Computed values

Calculations on the reaction N-AlMe2* + NH2 → N-AlMe(NH2)* + Me (ligand's substitution by a radical; following N-H* + AlMe3 → N-AlMe2* + CH4; the grafted Al is bonded to one N and one NH2 of the surface) on AlN(10-10) surface terminated by one NH<sub>2</sub> per top-layer Al and one H per top-layer N (0.93 nm² surface cell) with r2SCAN+rVV10 yield a Bader charge of the reacting Al atom at the transition state of 2.45 e, a Bader charge of the reacting C atom at the transition state of -0.20 e and a Bader charge of the reacting N atom at the transition state of -1.33 e.
With r2SCAN+rVV10, we obtain for the reaction O-AlMe(OiPr)* + N2H4 → O-Al(OiPr)(NHNH2)* + CH4 (co-reactant's ligand exchange; following O-H* + AlMe2(OiPr) → O-AlMe(OiPr)* + CH4; the grafted Al is bonded to one O and one OH of the surface) on (101)-oriented alpha-cristobalite SiO<sub>2</sub> with a silanol number of 4.9 OH/nm2 (all single silanols) (1.63 nm² supercell) (remark: charges from the smooth valence density) a Bader charge of the reacting Al atom at the transition state of 2.46 e, a Bader charge of the reacting C atom at the transition state of -0.58 e, a Bader charge of the reacting N atom at the transition state of -1.06 e and a Bader charge of the reacting H atom at the transition state of 0.33 e.